Computed values

[r2SCAN meta-GGA] Zr₄NbZn₃ intermetallic in P4/mmm, #123: stiffness coefficient c11 = 137 GPa, stiffness coefficient c12 = 118 GPa, stiffness coefficient c13 = 94.1 GPa, stiffness coefficient c33 = 131 GPa, stiffness coefficient c44 = 63.3 GPa, stiffness coefficient c66 = 65.7 GPa
[r2SCAN+rVV10] MnSe₂O₈ in C2/m, #12: stiffness coefficient c46 = -3.2 GPa
[r2SCAN+rVV10] Ba₃SnP₃ (barium tin phosphide) in P2₁/c, #14: stiffness coefficient c46 = 1.2 GPa
[r2SCAN+rVV10] MgWO₄ (magnesium tungsten oxide) in C2/c, #15: stiffness coefficient c46 = -3.2 GPa
[r2SCAN+rVV10] Ba5WN5 in C2/m: stiffness coefficient c46 = -0.7 GPa
[r2SCAN meta-GGA] TaMnRhPt intermetallic in Pmmm, #47: stiffness coefficient c44 = 128 GPa, stiffness coefficient c55 = 119 GPa, stiffness coefficient c66 = 130 GPa
[r2SCAN meta-GGA] Sc₄TiAs₅ (scandium titanium arsenide) in I4/m, #87: stiffness coefficient c16 = 19.6 GPa
[r2SCAN meta-GGA] BaMgAg₂Zn₂ intermetallic in P3̄m1, #164: stiffness coefficient c11 = 95.4 GPa, stiffness coefficient c12 = 40.9 GPa, stiffness coefficient c13 = 26.8 GPa, stiffness coefficient c33 = 72.1 GPa, stiffness coefficient c44 = 11.5 GPa, stiffness coefficient c14 = 2.7 GPa
[r2SCAN meta-GGA] SrCuN (strontium copper nitride) in C2/c, #15: stiffness coefficient c11 = 110 GPa, stiffness coefficient c12 = 51.4 GPa, stiffness coefficient c13 = 41.6 GPa, stiffness coefficient c22 = 108 GPa, stiffness coefficient c23 = 52.2 GPa, stiffness coefficient c33 = 108 GPa
[r2SCAN+U] Sr₂CoInO₅ (strontium cobalt indium oxide) in Cmc2₁, #36: stiffness coefficient c44 = 58.3 GPa, stiffness coefficient c55 = 47.2 GPa, stiffness coefficient c66 = 70.6 GPa
[r2SCAN+U] V₇Sb₃O₂₄ in P1, #1: stiffness coefficient c44 = 28.1 GPa, stiffness coefficient c55 = 31.2 GPa, stiffness coefficient c66 = 39.4 GPa, stiffness coefficient c14 = 1.0 GPa, stiffness coefficient c15 = 0.0 GPa, stiffness coefficient c16 = 0.7 GPa
[r2SCAN meta-GGA] Nb₁₂SnSb₃ (niobium tin antimonide) in Pmmm, #47: stiffness coefficient c11 = 313 GPa, stiffness coefficient c12 = 114 GPa, stiffness coefficient c13 = 110 GPa, stiffness coefficient c22 = 312 GPa, stiffness coefficient c23 = 111 GPa, stiffness coefficient c33 = 313 GPa
[r2SCAN meta-GGA] CaCo₂Ga₉ intermetallic in P6/mmm, #191: stiffness coefficient c11 = 167 GPa, stiffness coefficient c12 = 79.0 GPa, stiffness coefficient c13 = 43.8 GPa, stiffness coefficient c33 = 142 GPa, stiffness coefficient c44 = 51.4 GPa
[r2SCAN meta-GGA] cubic Laves phase Rh₂Ca: stiffness coefficient c11 = 190 GPa, stiffness coefficient c12 = 111 GPa, stiffness coefficient c44 = 60.5 GPa
[r2SCAN meta-GGA] SrB₂F₈ in C2/m, #12: stiffness coefficient c44 = 11.9 GPa, stiffness coefficient c55 = 31.3 GPa, stiffness coefficient c66 = 22.7 GPa, stiffness coefficient c15 = 15.6 GPa, stiffness coefficient c25 = -9.3 GPa, stiffness coefficient c35 = 1.6 GPa
[r2SCAN meta-GGA] Mn₃CrSe₆ (manganese chromium selenide) in R3̄, #148: stiffness coefficient c15 = 3.4 GPa